surface reaction Me-amd(ads) + H2O(ads) → HMe-amd(ads) + OH(ads) on Ru(10-11), HMe-amd: N,N'-dimethylacetamidine, Me-amd: N,N'-dimethylacetamidinate; RPBE//rev-vdW-DF2 (remark: not checked against measurements); reaction energy (each species adsorbed separately): -0.16 eV
decomposition of chemisorbed or physisorbed AlHCl to surface-bound AlCl and H on Al/Co-terminated CoAl(110); optB88-vdW//rev-vdW-DF2 (remark: this method puts whole depositions too far uphill); reaction energy (each species adsorbed separately): -0.15 eV